At the r2SCAN+rVV10 level, the reaction GeH4(g) + Cl* → H* + GeH3Cl(g) (exchange with a surface group; the two bonds swap partners) at a surface Si atom on chlorine-terminated Si(110) surface (1.25 nm² supercell) (remark: includes the strain of a crowded layer) shows an interatomic distance of the newly created H-Si bond in the reaction product of 1.48 angstrom.

At the r2SCAN+rVV10 level, the reaction SiH3* → SiH2* + H* (decomposition of an adsorbed fragment; the group's H moves to a surface Si atom that is three or more bonds from its site, and its Si atom bonds to a surface Ge atom that is bonded to its site) at the two atoms of one dimer (Si-SiH3 and Ge-H) on otherwise bare Si(001)-(2×1) (2.36 nm² supercell) (remark: a bare dimer is flat rather than buckled in some state) shows an interatomic distance of the newly created H-Si bond in the reaction product of 1.49 angstrom and an interatomic distance of the newly created Si-Ge bond in the reaction product of 2.38 angstrom.